Computed values

r2SCAN+rVV10 predicts that NaAs4O6At [P6/mmm, No. 191] has a hole mass (in the ab plane) of 0.63 m_e and a hole mass (along c) of 2.3 m_e. r2SCAN gives TiTa4B6 [Cmmm, No. 65] an absorption of a small sphere in water (400 to 700 nm) of 14 μm²/μm³ and an absorption of a small sphere in water (700 to 1350 nm) of 4.8 μm²/μm³. r2SCAN gives La4FeAu [C2/c, No. 15] a states at Fermi level with spin-orbit coupling of 0.89 per eV per atom. r2SCAN predicts that IrPt2Zn3 [Cmmm] has a states at the Fermi level of 0.16 per eV per atom. r2SCAN gives Nb2V3Si [R-3m, No. 166] a resistivity times mean free path along worst axis of 11.6 ×10⁻¹⁶ Ω m². r2SCAN predicts that MgIr4Al3 [P4/mmm, No. 123] has a formation energy of -0.95 eV/atom. r2SCAN predicts that La4Sn2N [P2_1/m, No. 11] has a net spin moment (with spin-orbit coupling) of 0.84 μB per formula unit. r2SCAN gives BaCaPtSi3 [Fmmm, No. 69] a reflectance (450 nm) of 37 %, a reflectance (550 nm) of 37 %, a reflectance (633 nm) of 38 % and a reflectance (650 nm) of 39 %.